When AlCl3 adsorbed on Ir(111)-(2×2)-O with 0.25 ML O in fcc hollows (not dissociated, surface concentration 0.98E14 cm-2) is calculated with r²SCAN+rVV10, the shortest bond from adsorbate Cl to surface Ir is 2.44 Å, the shortest bond from adsorbate Al to surface O is 1.80 Å and the largest change in Al-Cl bond length on adsorption is 0.196 Å.
We ran r²SCAN+rVV10 on AlCl3 adsorbed on bare IrO2(110) (coverage 0.83 per nm², intact) (remark: partly dissociated, with a bond stretched by over 18%; the thin slab distorts) and found that its shortest bond from adsorbate Cl to surface Ir is 2.31 Å, its shortest bond from adsorbate Al to surface O is 1.86 Å and its largest change in Al-Cl bond length on adsorption is 0.485 Å.
When Cl* on Al/Ir-terminated IrAl(110) is calculated with rev-vdW-DF2, the shortest bond from adsorbate Cl to surface Ir is 2.50 Å and the shortest bond from adsorbate Cl to surface Al is 2.56 Å.